Simulation summary

HSE06 gives Hf3RhCo2Al3 [P-62m] (remark: doubtful: it relaxed to a cell whose proportions differ from the given one's by over 8%) a density of electronic states g(E) within roughly 0.2 eV on either side of the Fermi level of 0.183 states/eV per atom.
r2SCAN predicts that Nb2WCo4Ag [Pmmm] (-1.5% uniaxial strain along [100]) has a density of electronic states g(E) within roughly 0.2 eV on either side of the Fermi level of 0.854 states/eV per atom, an energy relative to the unstrained structure of 1.560 meV per atom and a σ_uniaxial (tensile > 0) of -2.302 GPa.
PBEsol predicts that YAu4Ag2 [I4/mmm] (+2% biaxial strain in the (001) plane, other dimensions held) has a density of electronic states g(E) within roughly 0.2 eV on either side of the Fermi level of 0.518 states/eV per atom, an energy relative to the unstrained structure of 12.10 meV per atom and a mean in-plane stress σ_∥ (positive = tensile) of 4.987 GPa.
r2SCAN predicts that CdAg5Zn2 [I4/mmm] (remark: doubtful: the k-mesh, or the interpolation on it, may be too coarse) has a density of electronic states g(E) within roughly 0.2 eV on either side of the Fermi level of 0.285 states/eV per atom.
PBEsol predicts that CuMoFe2Pt4 [P4/mmm] (+0.75% biaxial strain in the (001) plane) has a density of electronic states g(E) within roughly 0.2 eV on either side of the Fermi level of 0.655 states/eV per atom, a spin polarization around the Fermi energy of -16.17 % and a maximum spin magnetic moment on a single atom of 2.954 Bohr magnetons.
r2SCAN predicts that Ru2O3 [C2/m] (on the lattice of V2O3) has a density of electronic states g(E) within roughly 0.2 eV on either side of the Fermi level of 0.470 states/eV per atom.
r2SCAN+rVV10 predicts that PtAu4 [Immm] has a density of electronic states g(E) within roughly 0.2 eV on either side of the Fermi level of 0.345 states/eV per atom.
PBEsol gives LaLi5 [F-43m] a density of electronic states g(E) within roughly 0.2 eV on either side of the Fermi level of 0.598 states/eV per atom, an arithmetic mean of the Voigt and Reuss shear moduli of 9.95 GPa, a VRH Young's modulus of 25.24 GPa, a C11 of 29.97 GPa, a C12 of 12.24 GPa and a C44 of 10.74 GPa.
BEEF-vdW predicts that Pt4Ni5 [I4/mmm] (+1.6% biaxial strain in the (001) plane, other dimensions held) has a density of electronic states g(E) within roughly 0.2 eV on either side of the Fermi level of 1.572 states/eV per atom, a spin polarization around the Fermi energy of -61.11 % and a maximum spin magnetic moment on a single atom of 0.791 Bohr magnetons.
PBEsol predicts that InH3 [R-3c] (at 10 GPa) has a density of electronic states g(E) within roughly 0.2 eV on either side of the Fermi level of 0.037 states/eV per atom.
r2SCAN gives Ta3Ru3Cu4 [P3m1] a density of electronic states g(E) within roughly 0.2 eV on either side of the Fermi level of 0.896 states/eV per atom.
rev-vdW-DF2 gives 1T-MoS2 [P-3m1] (at 2 GPa) a density of electronic states g(E) within roughly 0.2 eV on either side of the Fermi level of 0.433 states/eV per atom and an average Fermi velocity of 3.904 10⁵ m/s.